Simulation summary

Formula & Symmetry & System & Theory & Calculated smallest direct gap [eV] \\
\hline
monoclinic zinc pyroarsenate & C2/m & +2.4% biaxial strain in the (010) plane, other dimensions held & DFT-PBE & 1.888 \\